Computed values

At the r²SCAN level, Sn on Si's site next to a vacancy of Si in diamond cubic Si (space group Fd-3m) (in its lowest form at each charge) shows a lowest principal value of the elastic dipole (positive if it expands the crystal) (charge -1, Fermi level at the valence band top) of -19.8 eV, a middle principal value of the elastic dipole (positive if it expands the crystal) (charge -1, Fermi level at the valence band top) of -2.4 eV and a highest principal value of the elastic dipole (positive if it expands the crystal) (charge -1, Fermi level at the valence band top) of 2.4 eV.
At the HSE level, the (F$_{O}$–H$_{i}$) defect complex in wurtzite BeO (space group #186) (in its lowest form at each charge) (remark: the pair may not be bound; not checked against measurements) shows a lowest principal value of the elastic dipole (positive if it expands the crystal) (charge +2, Fermi level at the valence band top) of 4.8 eV, a middle principal value of the elastic dipole (positive if it expands the crystal) (charge +2, Fermi level at the valence band top) of 6.8 eV and a highest principal value of the elastic dipole (positive if it expands the crystal) (charge +2, Fermi level at the valence band top) of 20.7 eV.